Calculated properties

crystal; symmetry; functional; magnetic moment [Bohr magnetons per atom]
ScNiP₂; P4/nmm, no. 129; DFT (r2SCAN); 0.0
Ag₂CrTe₄; Imma, no. 74; r²SCAN+rVV10; 0.0
YScSn; P4/nmm, no. 129; DFT (r2SCAN); 0.0
La₆ScMg; P4/mmm, no. 123; DFT (r2SCAN); 0.0